Calculated properties

## amorphous In-Ga-Zn oxide (In:Ga:Zn = 2:1:1), Ga atom (neighbours O at 1.82, 1.83 and 1.93 Å; H at 1.57 Å; nearest metal In at 3.13 Å; 1.57 Å from the defect) at an O vacancy holding one H (charge -1; as H on metal; the missing O was bonded to 1 In and 2 Ga; nearest metals Ga at 1.9 Å, Ga at 2.0 Å, In at 2.3 Å, In at 3.0 Å and Zn at 3.5 Å)
LAK on r²SCAN geometries results
remark: such values missed their lab check; a learned potential made the glass; it may ionize in a larger cell; metals trap two of the electrons, and in HSE06 such forms are almost never as stable as charge +1
quadrupole coupling C_Q of ⁷¹Ga: 21.6 MHz
field-gradient asymmetry η: 0.23

## cubic scandium oxide in Ia-3, N-on-O substitution complexed with a Mg-on-Sc substitution, energetically preferred configuration in each charge state
hybrid DFT (HSE06) results
remark: the supercell may bias an open shell's anisotropy; not checked against measurements
lowest principal value of the elastic dipole (positive if it expands the crystal) (charge +3, Fermi level at the valence band top): 6.0 eV
middle principal value of the elastic dipole (positive if it expands the crystal) (charge +3, Fermi level at the valence band top): 9.2 eV
highest principal value of the elastic dipole (positive if it expands the crystal) (charge +3, Fermi level at the valence band top): 12.6 eV

## amorphous In-Zn mixed oxide with a molar In-to-Zn ratio of 1:5, Zn atom (bonded to 4 O; 2.97 Å from the defect) at interstitial H (charge +1; as a hydroxyl; nearest metals Zn at 2.4 Å, Zn at 2.5 Å, Zn at 2.5 Å, Zn at 2.6 Å and Zn at 2.6 Å)
LAK on r²SCAN geometries results
remark: such values missed their lab check; a learned potential made the glass; includes a lasting rearrangement of the glass
quadrupole coupling C_Q of ⁶⁷Zn: -13.5 MHz

## 4H-silicon carbide, F in an interstitial position complexed with a vanadium-on-Si substitution, 4H polytype, charge -2, spin 1, on the hexagonal site of Si, about Cs symmetry, nucleus: Si with 4 C at 1.84 to 1.89 Å, 3.08 Å from the atom with the most spin, mean of 3 alike
hybrid DFT (HSE06) results
net spin on the atom (in its Voronoi cell): 0.010 electrons
net s spin on the atom (in its PAW sphere): 0.003 electrons
net p spin on the atom (in its PAW sphere): 0.004 electrons